DFT results

When N on O's site near the interface of amorphous SiO2 on amorphous InGaZnO4 (0.8 Å into the amorphous InGaZnO4 from interface 1, at a site bonded to 1 Ga + 1 In + 1 Si) is calculated with HSE06 (remark: one site in one model; one charge is only metastable; the glass itself may hold the carrier; includes a wider rearrangement of the stack; not converged with the cell's size; an unsure charge correction; this method missed its lab check; includes rebonding), the vertical transition level relative to the a-InGaZnO4 valence band maximum, q = +4 → +5 is 0.16 eV, the relaxation energy after the vertical transition from charge +4 to +5 is 2.84 eV and the ΔQ (+5/+4) is 13.4 amu^½ Å.
When O_i point defect near the interface of a-HfO2 on a-InGaZnO4 (5.5 Å into the amorphous HfO2 from interface 2, bonded to 2 Hf + 1 O at charge +2, bonded to 3 Hf at charge -2) is calculated with HSE06 (remark: one site in one model; a metastable level; the defect moves or rebonds away from this site; its depth differs with its charge; this method missed its lab check; includes rebonding), the vertical transition level relative to the a-InGaZnO4 valence band maximum, q = +1 → 0 is 3.18 eV, the relaxation energy after the vertical transition from charge +1 to 0 is 1.99 eV and the ΔQ (+1/0) is 13.2 amu^½ Å.